Calculated properties

FeInCr2O8 (C2/m) / r2SCAN+U / fractional change in magnetic moment per fractional change in volume 0.05 / modulus of hydrostatic compression 81.6 GPa
La2PdIn3 (Pmm2) / r2SCAN / zz component of the Pd electric-field-gradient tensor in its principal axis system 16.0 ×10²¹ V/m² / electric field gradient asymmetry η at the palladium nucleus 0.19 / magnitude of CQ(Pd) 256 MHz / highest ν_NQR(Pd) 76.2 MHz
NH4FeBP2O8(OH) (P2_1/c) / r2SCAN+U / Néel point 21 K / magnetic ordering temperature in the mean-field approximation 43 K / Weiss temperature θW -56 K / total magnon bandwidth W_mag 5.1 meV / maximum magnon velocity 2.1 km s⁻¹ / lowest magnon velocity 0.86 km s⁻¹
NaPd2PtSi2 (Imm2) / r2SCAN / Bader partial charge averaged over Na sites 0.83 e / Bader partial charge averaged over Pd sites -0.59 e / Bader partial charge averaged over Pt sites -1.09 e / Bader partial charge averaged over Si sites 0.71 e
Sn3Sb (P4/mmm) / r2SCAN+rVV10 / CIELAB lightness 96 / colour parameter a* 0.00 / yellowness (b*) 0.00 / CIELAB chroma C* 0.00
Ag2Au6Sb (Cmmm) / r2SCAN / unscreened Drude ħω_p 6.15 eV / unscreened plasma energy (minimum over polarisation directions) 5.16 eV / −ε′/ε″ (633 nm) 1.7 / solar absorptance αs (opaque) 22 % / visible light transmission (VLT) through a 10 nm film 33 % / bandwidth of hyperbolic dispersion 0.00 eV
Rb2CaZrSe4 (P2/m) / r2SCAN+rVV10 / formation energy relative to the convex hull 17 meV per atom / cohesive energy of the solid 4.34 eV/atom / mass per unit volume 4.41 g cm⁻³
Y6PtP2S3 (C2/m) / r2SCAN / B0 87 GPa
LiZn5F12 (Cmmm) / r2SCAN / free-carrier plasma frequency 1.17 eV / root mean square (RMS) electron velocity on the Fermi surface 1.33 ×10⁵ m/s / ρλ 55.8 ×10⁻¹⁶ Ω m² / smallest principal plasma frequency 0.32 eV / maximum plasma frequency 1.87 eV / ρ × λ (best axis) 23.9 ×10⁻¹⁶ Ω m²
ScZr3Nb (P-1) / r2SCAN / V/N 22 Å3/atom
C16H12O5Zn (P2/c) / r2SCAN+rVV10 / zz component of the Zn electric-field-gradient tensor in its principal axis system -5.71 ×10²¹ V/m² / electric field gradient asymmetry η at the zinc nucleus 0.53 / magnitude of CQ(Zn) 16.8 MHz / highest ν_NQR(Zn) 4.82 MHz
C14H12CdN6O6 (P2_1/c) / r2SCAN+rVV10 / nearest-neighbour bond length d(Cd–O) 2.28 Å